{"formula": "O25 P1 Ta9", "sg": "I4̄", "xc": "r2SCAN", "formation energy [eV/atom]": -3.04}